DFT results

Q: What does r²SCAN+rVV10 give for the band of the antisymmetric N-C stretch of CH3 bonded to N (3 modes per cell) at the reacting site after the step La-O-H* + Hf(NMe2)4 → La-O-Hf(NMe2)3* + HNMe2 (earlier: LaCp3 binds at O-H and loses Cp as CpH, then H2O replaces the grafted group's Cp with OH, releasing CpH (twice)) on α-cristobalite SiO2(101) with 4.9 single silanols per nm² (1.6 nm² cell) (remark: such values missed their lab check in r2SCAN+rVV10; other bonds also changed, which the equation doesn't show; the product may have lower forms)?
A: The lowest harmonic normal-mode frequency within the band is 1156 1/cm, the maximum harmonic wavenumber among the band's modes is 1179 1/cm, the harmonic frequency ω seen with the IR field perpendicular to the surface plane is 1177 1/cm and the harmonic frequency for in-plane polarization is 1166 1/cm.